Simulation summary

## NH-terminated TiN(111) (1 ML of NH on the sites of the next N layer), Ru atom (bonded to 4 O) of intact adsorbed RuO4, at a coverage of 1.08/nm²
r2SCAN+rVV10 results
remark: an idealized termination; a bond of the surface opens
smallest bonded Ru–O distance: 1.68 angstrom
d<sub>max</sub>(Ru–O): 1.87 angstrom
z coordinate relative to the highest non-hydrogen atom of the slab without adsorbate: 3.5 angstrom